{"formula": "the gas-phase ligand exchange Mo(CH2CHCH2)4 + Si2H6 → MoH(CH2CHCH2)3 + CH2CHCH2SiH2SiH3", "xc": "PBE0-D3(BJ)//ωB97X-D3(BJ)", "remark": "not checked against measurements; part of the path wasn't followed, so the barrier may be higher", "activation enthalpy at 298 K (from separated reactants, singlet path) [kJ/mol]": 111.0}
{"formula": "a single Pt adatom at a close-packed step of Au(100)", "xc": "r2SCAN+rVV10", "remark": "this method missed its lab check on metal adatoms; one such structure, met by chance", "adsorption energy from the free atom, once it has entered or rearranged the surface [eV]": -5.447}
{"formula": "the second intermediate in the aqueous cleavage of the Si-N bond of Si(NHSiH3)F2-NHSiH3 (a cluster model of silicon nitride) by HF with HCl", "case": "3 further explicit waters, etchant at 1 mol/L, its parts already together, associative path; at this point: adduct", "xc": "B3LYP-D4/C-PCM", "Si-N distance (bond to the leaving group) [Å]": 1.702}
{"formula": "initially bare Cu(110), then modified (added Br: 1.4 per nm²)", "case": "recoil ejection of Br from the surface, kick along the outward normal to the Br atom, which has 2 Br-Cu bonds to the surface and is outermost, 0.72 nm² cell at 0 K", "xc": "DFT-r2SCAN", "mean length of its Br-Cu bonds to the surface (before the kick) [Å]": 2.38, "Bader charge of the kicked Br (before the kick) [e]": -0.48, "mean Bader charge of the Cu bonded to it (before the kick) [e]": 0.16}
{"formula": "clean Ru(0001) surface", "case": "band of the symmetric C-H stretch of CH3 bonded to Ga (2 modes per cell) at the reacting site after the step GaMe3 → GaMe2* + Me*, 1.0 nm² supercell", "xc": "rev-vdW-DF2", "remark": "such values missed their lab check in r2SCAN+rVV10; the product may have lower forms", "harmonic wavenumber (intensity-weighted mean) [cm-1]": 2922}
{"formula": "Si3N4/Si(111)", "case": "Si atom (bonded to 4 N at 1.69 to 1.90 Å; 3.3 Å from the defect's centre; 1.4 Å into the amorphous Si3N4 from the interface) at an N vacancy (charge +1; 1.2 Å into the amorphous Si3N4 from the interface) in a stack", "xc": "r2SCAN ΔSCF on HSE06 geometries", "remark": "atoms' shifts narrowly missed their lab check; one small model of the interface; atoms move off their sites; the frozen core made Si's shifts 12% too large in test molecules; includes this model's interface dipole", "core-level Si 2p binding-energy shift (relative to the mean line inside the Si without the defect) [eV]": 3.47}
{"formula": "gaseous ScCl2(OtBu)", "case": "name: (tert-butoxo)dichloroscandium", "xc": "G0W0@ωB97X-D3(BJ)//ωB97X-D3(BJ)", "remark": "not checked against measurements", "binding energy of occupied level 13 (counted from the highest, with levels of like energy grouped) [eV]": 18.8, "binding energy of occupied level 14 (counted from the highest, with levels of like energy grouped) [eV]": 22.9, "binding energy of occupied level 15 (counted from the highest, with levels of like energy grouped) [eV]": 23.8, "binding energy of occupied level 16 (counted from the highest, with levels of like energy grouped) [eV]": 25.1, "binding energy of occupied level 17 (counted from the highest, with levels of like energy grouped) [eV]": 30.4, "binding energy of occupied level 18 (counted from the highest, with levels of like energy grouped) [eV]": 39.8}
{"formula": "amorphous indium-gallium oxide (1:5 In:Ga)", "case": "O atom (bonded to 1 In and 2 Ga; to 2 Ga without the defect; 3.09 Å from the defect) at interstitial H (charge -1; as a hydroxyl; nearest metals Ga at 2.4 Å, In at 2.6 Å, Ga at 2.6 Å, Ga at 2.9 Å and In at 3.2 Å)", "xc": "HSE06 on r2SCAN geometries", "remark": "such values missed their lab check; a learned potential made the glass; metals trap two of the electrons, and in HSE06 such forms are almost never as stable as charge +1; includes a lasting rearrangement of the glass", "quadrupole coupling C_Q of ¹⁷O [MHz]": 5.47}
{"formula": "reaction SiHCl3* → SiHCl2* + Cl* on Si-terminated CoSi2(111) precovered with 3.4 (EtCp) per nm²", "case": "1.49 nm² surface supercell", "xc": "harmonic transition-state theory on rev-vdW-DF2", "remark": "this method missed its lab check on clean surfaces' barriers; the layer has a lower arrangement that the search missed; the barrier may be too high, as the path starts above the reactants' lowest state; the barrier may be too low, as DFT didn't follow the whole path", "log10 of the forward rate constant in s⁻¹ (200 °C)": -6.7, "log10 of the forward rate constant in s⁻¹ (300 °C)": -3.3, "log10 of the forward rate constant in s⁻¹ (400 °C)": -0.8, "log10 of the reaction probability per collision from the gas (300 °C, if the layer doesn't block it)": -16.0}
{"formula": "Ge-I", "case": "complex formed by S at a substitutional site and interstitial F (S_Ge–F_i), most stable configuration of each charge state", "xc": "DFT-r2SCAN", "relaxation volume (charge -1, Fermi level at the valence band top) [Å³]": 12.9, "relaxation volume (charge -1, Fermi level at the conduction band bottom) [Å³]": 5.5, "slope of the formation energy with tensile biaxial strain in the (001) plane (charge -1, Fermi level at the valence band top, minimum over orientations) [meV/%]": -97, "slope of the formation energy with tensile biaxial strain in the (001) plane (charge -1, Fermi level at the valence band top, maximum over orientations) [meV/%]": -32, "slope of the formation energy with tensile strain under uniaxial stress along [110] (charge -1, Fermi level at the valence band top, minimum over orientations) [meV/%]": -74, "slope of the formation energy with tensile strain under uniaxial stress along [110] (charge -1, Fermi level at the valence band top, maximum over orientations) [meV/%]": 42}
{"formula": "clean wurtzite ZnO(10-10)", "case": "ordered monolayer of the carboxylic acid C12H22O2 (R-COOH → RCOO* + H*, R = undec-10-enyl, H* on a surface anion), areal density 4.47 nm⁻², 3-molecule supercell", "xc": "BEEF-vdW on rev-vdW-DF2 geometries", "remark": "this kind of calculation missed its lab check; such changes were mostly too negative", "change in work function on coating (the step in the vacuum level, with no band bending) [eV]": -0.18}
{"formula": "the intermediate in the aqueous cleavage of the Si-Cl bond of Si(SiH3)3-Cl (a cluster model of silicon after a halogen's etch) by HF2⁻", "case": "no further explicit waters, etchant at 1 mol/L, associative path; at this point: adduct", "xc": "ωB97M-V/SMD//B3LYP-D4", "Si-Cl Wiberg bond order (bond to the leaving group)": 0.30, "intrinsic atomic orbital charge on the central Si [e]": 0.44, "intrinsic atomic orbital charge on the leaving Cl [e]": -0.68, "Si-F Wiberg bond order (new bond)": 0.42}
{"formula": "Cl-adsorbed Ta(110) (θ = 3.3 Cl/nm², initially adsorbate-free surface)", "case": "surface unit cell of 0.92 nm²", "xc": "r2SCAN+rVV10", "mean Bader charge before the modification (surface Ta bonded to 1 Cl of the added atoms) [e]": -0.12, "mean Bader charge after the modification (surface Ta bonded to 1 Cl of the added atoms) [e]": 0.09, "mean length of the intact back bonds to Ta before the modification (surface Ta bonded to 1 Cl of the added atoms) [Å]": 2.825, "mean length of the intact back bonds to Ta after the modification (surface Ta bonded to 1 Cl of the added atoms) [Å]": 2.840}
{"formula": "Ag_i in amorphous La2Si2O7", "case": "q = -1, EF = Eg/2 above the VBM, average of the lowest-energy sites of all cells", "xc": "r2SCAN+rVV10 on r2SCAN geometries", "remark": "not checked against measurements; a learned potential made the glass", "solution energy (against bulk Ag) [eV]": 2.97, "solution energy (against a free Ag atom) [eV]": -0.20}
{"formula": "c-In2O3", "case": "complex formed by a Ti atom occupying an In lattice site and a native O interstitial (Ti_In–O_i), charge +2, spin 1/2, on the In site with 6 O at a mean 2.19 Å, about C1 symmetry, nucleus: In with 6 O at 2.13 to 2.24 Å, 4.94 Å from the atom with the most spin", "xc": "DD-PBE0 on HSE06 geometries", "remark": "the isotropic part lacks core polarization", "isotropic ¹¹⁵In hyperfine coupling a [MHz]": -5.18, "axial ¹¹⁵In hyperfine coupling b (A∥ = a + 2b) [MHz]": 0.47}
{"formula": "interstitial F in amorphous Ga-Zn oxide (Ga:Zn = 2:1)", "case": "mean over sites", "xc": "DFT-HSE06", "remark": "a learned potential made the glass; not checked against measurements; a lower hop is often missed; one hop doesn't show how mobile it is", "lowest single-hop barrier (charge -1, F moves to another place) [eV]": 0.72}
{"formula": "In replacing Hf near the interface of an amorphous HfO2 layer on amorphous InGaZn4O7", "case": "z = 2.6 Å into a-HfO2 (z = 0 at interface 1), bonding neighbors: 7 O", "xc": "HISS", "remark": "one site in one model; a metastable level in HSE06; includes a wider rearrangement of the stack; the same calculation in HSE06 missed its lab check", "transition level above valence band of amorphous InGaZn4O7 (0/-1) [eV]": 1.82}
{"formula": "Ru(0001)/w-AlN(0001)/Ru(0001) junction in short circuit", "case": "8 cation planes thick, hcp Ru strained to fit the film, abrupt single-domain model, with 1/3 N removed for each outermost cation at its top interface, polarized away from the top interface", "xc": "HSE06 band edges on the r2SCAN+rVV10 line-up", "remark": "this method missed its lab check", "electron barrier (interface that the polarization points away from) [eV]": 2.48, "electron barrier (interface that the polarization points toward) [eV]": 3.27, "hole barrier (interface that the polarization points away from) [eV]": 3.21, "hole barrier (interface that the polarization points toward) [eV]": 2.42}
{"formula": "Mg diffusion along the coincidence interface of Cu(001) with TiN(001)", "case": "coincidence-site match of 13:9 surface cells, θ = 33.7°, TiN strain 1.5%, 1.5%", "xc": "RPBE", "remark": "the same calculation in r2SCAN missed its lab check; an idealized interface", "segregation energy from its most stable site in bulk Cu (negative if bound) [eV]": -0.60}
{"formula": "amorphous indium-zinc oxide (1:3 In:Zn)", "case": "O atom (neighbours Zn at 1.90 Å (which has 4 O), Zn at 2.02 Å (4 O), Zn at 2.04 Å (4 O), In at 2.07 Å (5 O); 2.38 Å from the defect) at an O vacancy (charge +2; the missing O was bonded to 2 In and 2 Zn; nearest metals Zn at 2.3 Å, Zn at 2.4 Å, In at 2.5 Å, In at 2.6 Å and Zn at 2.9 Å)", "xc": "r2SCAN with a full core hole", "remark": "such values missed their lab check; a learned potential made the glass", "shift of the onset of the O K-edge absorption (relative to the same atom without the defect) [eV]": -0.17, "shift of the centroid of the O K-edge absorption (relative to the same atom without the defect) [eV]": 0.14}
{"formula": "a-ZrO2-coated a-Al2O3", "case": "Zr atom (bonded to 6 O at 2.01 to 2.18 Å; 2.7 Å from the defect's centre; 3.0 Å into the amorphous ZrO2 from the interface) at interstitial H (charge +1; 4.1 Å into the amorphous ZrO2 from the interface) in a stack", "xc": "HSE06 ΔSCF", "remark": "atoms' shifts narrowly missed their lab check; one small model of the interface", "core-level Zr 3d binding-energy shift (relative to the same atom without the defect) [eV]": 0.37}
{"formula": "a 6-atom Mn cluster on bare RuO2(110)", "case": "unreacted with the surface", "xc": "r2SCAN+rVV10", "remark": "this method missed its lab check; a larger cell may hold a lower, longer shape; rests on an intact structure that is metastable against reacting with the surface; the slab's magnetism may be an artefact", "energy of the heaped or upright form less the flat-lying form [eV]": 1.43}
{"formula": "Zn/β-Mo2N(001) (single adatom, clean surface)", "xc": "rev-vdW-DF2", "distance to the nearest Mo atom (at its lowest site) [Å]": 2.70, "height above the clean surface's outermost atom (at its lowest site) [Å]": 1.39, "Bader charge (at its lowest site) [e]": -0.12, "magnitude of its Hirshfeld spin moment (at its lowest site) [μB]": 0.00}
{"formula": "the gas-phase dissociative ionization e⁻ + Co(CO)2(NO)(thf) → Co(CO)2(thf)⁺ + NO + 2 e⁻", "case": "thf: tetrahydrofuran", "xc": "ωB97M-V//ωB97X-D3(BJ)", "remark": "not checked against measurements; spin-contaminated", "thermochemical threshold energy at 0 K [eV]": 7.17}
{"formula": "GaAlSb2", "sg": "P-4m2", "case": "Ru on Al's site, an ordered alloy", "xc": "r2SCAN+rVV10 with HSE06 band edges", "highest stable charge [e]": 1, "lowest stable charge [e]": -1}
{"formula": "amorphous indium-zinc oxide (1:1 In:Zn)", "case": "O atom (bonded to 2 In and 2 Zn; 2.83 Å from the defect) at an O vacancy holding one H (charge +1; as H on metal; the missing O was bonded to 1 In and 2 Zn; nearest metals Zn at 1.8 Å, Zn at 1.9 Å, In at 2.4 Å, In at 3.4 Å and Zn at 3.5 Å)", "xc": "DFT-r2SCAN", "remark": "not checked against measurements; a learned potential made the glass; without the cell's charged background, about 0.2 eV higher per unit of positive charge; with the core hole its sign may differ", "initial-state O 1s binding-energy shift (relative to its element's mean in the defect-free film) [eV]": 0.16, "initial-state O 1s binding-energy shift (relative to the same atom without the defect) [eV]": 0.08}
{"formula": "oxygen-vacancy–nitrogen complex near the interface of an amorphous HfO2 film on amorphous SiO2", "case": "1.2 angstroms inside the HfO2 (amorphous) from interface 1", "xc": "DFT-HSE06", "remark": "one site in one model; a nearby site is lower; a lower state of another sort isn't counted; a lower structure may be missing; not checked against measurements", "passivation reaction energy (negative if exothermic) exchanging atoms with N2 molecules (Fermi level at mid-gap of amorphous HfO2) [eV]": 0.30, "passivation reaction energy (negative if exothermic) from NH3, releasing 3/2 H2 (Fermi level at mid-gap of amorphous HfO2) [eV]": 1.42}
{"formula": "vacancy-compensated La-doped HfO2 (monoclinic, P21/c) with 6.25% La on cation sites and 1.56% vacancies on O sites", "case": "coherent with the (001) plane of the polar phase at -1% biaxial strain, in its own most stable orientation, one SQS supercell (Hf30La2O63)", "xc": "DFT-r2SCAN", "remark": "not checked against measurements", "energy relative to the polar Pca21 film [meV per formula unit]": -23.2}
{"formula": "amorphous oxide with a metal composition of In:Ga:Zn = 2:1:3", "case": "In atom (bonded to 4 O at 2.04 to 2.17 Å), defect-free quenched configuration #3", "xc": "HSE06 on r2SCAN geometries", "remark": "such values missed their lab check, which had only other elements; a learned potential made the glass", "quadrupole coupling C_Q of ¹¹⁵In [MHz]": 195}
{"formula": "GaN (10-10) (clean surface, in-plane strain +1.5%)", "case": "reaction NH3(g) → NH2* + H* (dissociative adsorption; NH2 goes to the Ga atom and H to the N atom) at two bonded surface atoms (bare Ga and bare N), surface cell area 1.35 nm²", "xc": "r2SCAN+rVV10", "N-Ga distance at the transition state (a bond that the reaction forms) [Å]": 1.98, "H-N distance at the transition state (a bond that the reaction forms) [Å]": 1.40, "N-H distance at the transition state (a bond that the reaction breaks) [Å]": 1.27, "lower bound on the transition state's imaginary frequency [cm-1]": 1370}
{"formula": "perovskite CaTiO3 with 2 Sr for Ca and 2 Hf for Ti in 8 formula units", "case": "one quasi-random cell, stress-free, space group Cc, pseudocubic axes a ≤ b ≤ c", "xc": "r2SCAN+rVV10", "remark": "not checked against measurements", "lattice constant a [Å]": 3.866, "lattice constant b [Å]": 3.866, "lattice constant c [Å]": 3.933, "volume per formula unit [Å³]": 58.78}
{"formula": "the gas-phase dissociative electron attachment e⁻ + SbPhCl2 → SbCl2 + Ph⁻", "xc": "CCSD(T)//ωB97X-D3(BJ)", "remark": "not checked against measurements", "thermochemical threshold energy at 0 K [eV]": 1.85}